Computed values

CuAu-type InGaAs₂, vacancy–H defect pair (V_As–Hᵢ), ordered model with indium and gallium on alternate (001) planes (actual alloy mostly disordered), defect charge 0 by r²SCAN (remark: such values missed their lab check; one k-point can split like atoms by about 0.3 eV) => initial-state As 3d BE shift vs. the perfect crystal (avg. of 2 atoms, 3.7 Å from defect center) -0.08 eV, As 3d XPS binding energy shift from the pristine host (initial-state approximation, one atom 3.8 Å away from the defect center) -0.13 eV, initial-state As 3d BE shift vs. the perfect crystal (avg. of 2 atoms, 3.9 Å from defect center) 0.14 eV, initial-state As 3d BE shift vs. the perfect crystal (avg. of 2 atoms, 4.1 Å from defect center) 0.24 eV, initial-state As 3d BE shift vs. the perfect crystal (avg. of 2 atoms, 4.3 Å from defect center) -0.09 eV, As 3d XPS binding energy shift from the pristine host (initial-state approximation, one atom 4.7 Å away from the defect center) 0.15 eV
cubic gallium arsenide, N–vacancy defect pair (NAs–VGa), in the q = -3 charge state by r²SCAN (remark: such values missed their lab check; one k-point can split like atoms by about 0.3 eV) => initial-state As 3d BE shift vs. the perfect crystal (avg. of 3 atoms, 3.0 Å from defect center) -1.33 eV, As 3d XPS binding energy shift from the pristine host (initial-state approximation, one atom 4.0 Å away from the defect center) -0.63 eV, initial-state As 3d BE shift vs. the perfect crystal (avg. of 3 atoms, 4.8 Å from defect center) -0.63 eV
zinc-blende AlAs (space group F-43m), O on As's site, charge -1 by r²SCAN (remark: such values missed their lab check) => initial-state As 3d BE shift vs. pristine bulk (one atom at 3.4 Å from the defect center, lower-valued of 2 distinct environments there) -0.51 eV, average initial-state As 3d core-level shift (CLS, binding-energy scale) from pristine bulk for 2 atoms in the shell 3.4 Å from the defect center, higher in value of the shell's 2 environments -0.34 eV, initial-state As 3d BE shift vs. the perfect crystal (avg. of 2 atoms, 3.7 Å from defect center) -0.19 eV, initial-state As 3d BE shift vs. the perfect crystal (avg. of 2 atoms, 3.9 Å from defect center) -0.15 eV, initial-state As 3d BE shift vs. the perfect crystal (avg. of 2 atoms, 4.2 Å from defect center) -0.43 eV, initial-state As 3d BE shift vs. the perfect crystal (avg. of 2 atoms, 4.9 Å from defect center) -0.45 eV